Calculations on the (11-20) face of ordered Ga0.5Al0.5P (P3m1, no. 156) (3.8 Å film) with PBEsol yield an electron affinity of 3.87 eV.